Computed values

HSE06 on r2SCAN geometries gives a Ga atom (neighbours O at 1.81, 1.83 and 1.83 Å; nearest metal Zn at 2.54 Å; 2.81 Å from the defect) with the most spin in its sphere at an O vacancy holding one H (charge 0; as H on metal; the missing O was bonded to 1 Ga and 2 Zn; nearest metals Zn at 1.9 Å, Ga at 1.9 Å, Zn at 2.2 Å, Ga at 2.8 Å and Zn at 2.9 Å) in amorphous InGaZnO4 (remark: a learned potential made the glass; the structure isn't a minimum in HSE06; this form is never the stable one in HSE06) a local s spin magnetization inside the PAW sphere of 0.051 electrons, a p-orbital spin population in the atom's PAW sphere of 0.099 electrons and a d-orbital spin population in the atom's PAW sphere of 0.021 electrons.